First-principles data

Within r2SCAN, 51R-SiC (R3m, no. 160) (remark: signs depend on the cell's orientation) is found to have an electro-optical coefficient r33 of -0.12 pm/V.
Si2(CN2)N2 (Aea2) was studied in r2SCAN (remark: signs depend on the cell's orientation), where its electro-optical coefficient r51 equals -0.25 pm/V and its electro-optical coefficient r13 equals -0.13 pm/V.
MgAl2GeN4 (I-42m) was studied in r2SCAN (remark: signs depend on the cell's orientation), where its electro-optical coefficient r63 equals -0.48 pm/V and its electro-optical coefficient r41 equals -0.34 pm/V.
BaSi7N10 (Pc) was studied in r2SCAN (remark: signs depend on the cell's orientation), where its electro-optical coefficient r31 equals 0.09 pm/V.
tetragonal Al2TeSe2 (I4_1md, no. 109) was studied in r2SCAN and r2SCAN+rVV10 (remark: signs depend on the cell's orientation), where its electro-optical coefficient r13 equals -0.16 pm/V.
CuAu-ordered GaAlN2 (P-4m2) was studied in r2SCAN (remark: signs depend on the cell's orientation), where its electro-optical coefficient r51 equals -0.31 pm/V and its electro-optical coefficient r13 equals -0.24 pm/V.